amorphous InGaZnO4 of low density (4.75 g/cm³), O atom (neighbours Ga at 1.84 Å (which has 4 O), Ga at 1.90 Å (4 O), In at 2.11 Å (4 O); 2.3 Å from the defect) at an O vacancy (charge +2; the missing O was bonded to 1 In and 2 Ga; nearest metals In at 2.5 Å, Ga at 2.6 Å, Ga at 2.8 Å, Zn at 3.3 Å and Zn at 3.3 Å), 1 eV broadening, energy scale calibrated to ZnO's measured peak by r²SCAN with a full core hole (remark: not checked against measurements; a learned potential made the glass) → O K-edge σ<sub>abs</sub> at peak 1 of 3 0.80 Mb, oxygen K-edge photoabsorption cross section at peak 2 of 3 1.12 Mb, σ<sub>abs</sub> at the 3rd of 3 O K-edge peaks 0.86 Mb